Computed values

Se4Sn3Te2 (P-3m1), under uniaxial strain of +1.6% in the [11-20] direction, other dimensions fixed by rVV10 -> N(E) within ~0.2 eV of E_F 0.381 states/eV per atom, strain energy per atom 1.552 meV per atom, applied uniaxial stress (σ > 0 for tension) 1.059 GPa
AlV3 (P4/mmm), under biaxial strain of -0.8% in the (100) plane by LDA -> N(E) within ~0.2 eV of E_F 0.773 states/eV per atom, average electron speed at the Fermi level 2.676 10⁵ m/s
TaTi2Zr (Fm-3m) by optB88-vdW -> N(E) within ~0.2 eV of E_F 2.022 states/eV per atom, average electron speed at the Fermi level 3.207 10⁵ m/s
NiRhSr (Imma), using the CaRhNi cell parameters by AM05 -> N(E) within ~0.2 eV of E_F 0.762 states/eV per atom
V3C2N (Immm), +1.5% biaxial strain in the (001) plane, other dimensions held by HSE06 -> N(E) within ~0.2 eV of E_F 0.436 states/eV per atom
MoPdTi2 (Fm-3m) by HSE12s -> N(E) within ~0.2 eV of E_F 0.281 states/eV per atom, average electron speed at the Fermi level 4.753 10⁵ m/s
AlNNbTi (P-6m2) by r2SCAN -> N(E) within ~0.2 eV of E_F 0.422 states/eV per atom
AlB2-type VB2 (P6/mmm) by TPSS -> N(E) within ~0.2 eV of E_F 0.405 states/eV per atom, average electron speed at the Fermi level 4.968 10⁵ m/s
GeZr2 (I4/mcm) by HSE06 -> N(E) within ~0.2 eV of E_F 0.403 states/eV per atom
YScGe2 (Amm2) by MS-B86bl -> N(E) within ~0.2 eV of E_F 0.489 states/eV per atom, average electron speed at the Fermi level 4.704 10⁵ m/s
gamma AlTi by GW (G0W0@PBE) -> N(E) within ~0.2 eV of E_F 0.855 states/eV per atom, average electron speed at the Fermi level 3.991 10⁵ m/s
Ti4AuAg (Cmmm) by r2SCAN+rVV10 -> N(E) within ~0.2 eV of E_F 0.505 states/eV per atom
AuGaZr2 (Pmmm) by r2SCAN -> N(E) within ~0.2 eV of E_F 0.758 states/eV per atom, average electron speed at the Fermi level 4.106 10⁵ m/s, direction-averaged ω_p 4.884 eV, orientationally averaged ρλ figure of merit 10.62 10⁻¹⁶ Ω m²
MgZr (P-3m1) by AM05 -> N(E) within ~0.2 eV of E_F 0.762 states/eV per atom
BaIn2O2 (I41/amd) by PBEsol -> N(E) within ~0.2 eV of E_F 0.555 states/eV per atom
AsB3N2 (P3m1), pressurized to 2 GPa by PBEsol -> N(E) within ~0.2 eV of E_F 0.105 states/eV per atom, direction-averaged ω_p 4.652 eV, in-plane Drude plasma frequency 5.022 eV, Drude ħω_p (c-axis component) 3.807 eV, orientationally averaged ρλ figure of merit 18.70 10⁻¹⁶ Ω m², ρλ figure of merit for basal-plane transport 16.63 10⁻¹⁶ Ω m²